* InScN₂ [R3m]: PBEsol long-wavelength refractive index (mean over directions) 2.668